DFT results

O(2×2)/Ru(0001) surface with hcp-site O at 1/4 ML coverage, surface Ru atom (bonded to O and 9 Ru, and to Cl of the adsorbate; 1.1 Å below the adsorbate-free surface's top heavy atom; one of 3 alike) beside adsorbed atomic Cl, coverage 0.99 per nm² by r2SCAN on r2SCAN+rVV10 geometries => ground-state Bader charge of Ru 0.33 e, Q_Bader of Ru (final state, incl. core-hole charge) 0.01 e